Calculations on a recoiling As atom in InGaAs2 (zinc blende with CuAu ordering, recoil atom bonded to 2 Ga and 2 In, 144-atom cell, T = 0 K, recoil about 3° off [-1-1-1], 2° away from the closest nearest-neighbour bond direction, passing 0.1 Å from the In atom 2.6 Å ahead, one MD trajectory, recoil energy 11.9 eV) with r2SCAN molecular dynamics yield a minimum Ga–In distance reached in the cell of 2.69 angstrom and a shortest In-In interatomic distance in the supercell during the trajectory of 2.70 angstrom.